Calculated properties

the Gd-Pt-Hg-Ga compound Gd4PtHg2Ga in Pmmm, no. 47 (uniaxial [010] strain of -1.5%) was studied in PBEsol, where its D(E) averaged from about 0.2 eV below to about 0.2 eV above E_F equals 0.838 states/eV per atom, its spin polarization near E_F equals 1.17 %, its highest spin moment of any atom equals 7.024 μ_B, its strain energy equals 0.656 meV atom⁻¹ and its applied uniaxial stress (σ > 0 for tension) equals -0.723 GPa.

Within LDA, tetragonal calcium titanate perovskite (uniaxial [100] strain of +2.4%) (remark: doubtful) is found to have a directionally averaged hole effective mass (harmonic mean) of 1.889 m0.

Within r2SCAN+rVV10, Zr2InN in P63/mmc (+0.8% biaxial strain in the (0001) plane) is found to have a volume of 17.5 Å³ per atom.

the Mg-Pd-Ga compound MgPd2Ga in Fm-3m, no. 225 was studied in PBEsol, where its D(E) averaged from about 0.2 eV below to about 0.2 eV above E_F equals 0.393 states/eV per atom, its Fermi velocity averaged over the Fermi surface equals 8.664 10⁵ m/s, its polycrystalline shear modulus in the Voigt-Reuss-Hill approximation equals 30.03 GPa, its Young's modulus (Voigt–Reuss–Hill average) equals 83.98 GPa, its stiffness matrix element C11 equals 146.1 GPa and its stiffness matrix element C12 equals 133.0 GPa.

Within LDA, zirconium molybdenum germanide (ZrMoGe4) in F222, no. 22 (at the lattice parameters of TiMoGe4) is found to have a D(E) averaged from about 0.2 eV below to about 0.2 eV above E_F of 0.366 states/eV per atom.

Within HSE06, Ba2I3Br in P-3m1, no. 164 (remark: doubtful: two programs disagree under PBEsol) is found to have an average electron effective mass of 0.37 m0.

Within PBEsol, HgCd4STe4 in R3m, no. 160 is found to have a volume of 32.2 Å³ per atom.

the Ti-Co-Ni compound TiCoNi2 in P4/mmm, no. 123 was studied in LDA (remark: doubtful: it includes the strain energy of another functional's geometry), where its formation energy equals -0.45 eV per atom.

Within PBEsol, CdMoF6 in R-3 (+1.6% biaxial strain in the (0001) plane) (remark: doubtful: the gap is so narrow that the bands may be crossed or inverted) is found to have a calculated band gap of 0.04 eV.

Within LDA, SrSnCuSe3 in P21/m (remark: doubtful: it includes the strain energy of another functional's geometry) is found to have a formation energy of -0.87 eV per atom.

Within PBEsol, titanium rhodium cobalt germanide (TiRhCoGe) in R3m, no. 160 (remark: doubtful: the gap is so narrow that the bands may be inverted) is found to have an average electron effective mass of 0.61 m0.

Within r2SCAN, Ru2CoCu5 in P3m1 is found to have a formation energy of 0.17 eV per atom.

Within PBEsol, chromium cobalt germanide (CrCoGe) in P-62m, no. 189 is found to have a D(E) averaged from about 0.2 eV below to about 0.2 eV above E_F of 0.977 states/eV per atom, a polycrystalline shear modulus in the Voigt-Reuss-Hill approximation of 84.80 GPa, a Young's modulus (Voigt–Reuss–Hill average) of 221.4 GPa, a stiffness matrix element C11 of 294.6 GPa, a stiffness matrix element C12 of 132.1 GPa and a stiffness matrix element C13 of 136.8 GPa.

Y2La4Ge3Se3 in Cm, no. 8 was studied in HISS, where its calculated band gap equals 0.00 eV.

the Li-V-Os-Sn compound LiVOsSn in F-43m, no. 216 was studied in PET-OMAD-S (machine-learned potential), where its bulk modulus K equals 166 GPa.

Within r2SCAN+D3(BJ), TaSn3S2Se6 in P3m1 (at 1.5 GPa) is found to have an a of 3.685 Å, a cell length c of 23.89 Å, a density of 6.353 g/cm3, an average nearest-neighbor distance of 2.626 Å, a d_min(Sn–first shell) of 2.578 Å and a maximum distance from Sn to its first-shell neighbors of 2.671 Å.